First-principles data

| crystal | symmetry | theory | magnetic moment [Bohr magnetons per atom] |
|---|---|---|---|
| MoMnGaN | P-3m1 | r2SCAN | 0.0 |
| Br<sub>2</sub>IOU | C2/m, no. 12 | r²SCAN+rVV10 | 0.0 |